Calculated properties

Calculations on K$_{2}$TeS$_{3}$ (potassium thiotellurite) (Cc, #9) (same cell size and shape as Ag$_{2}$TeS$_{3}$) with HISS yield a calculated band gap of 1.86 eV.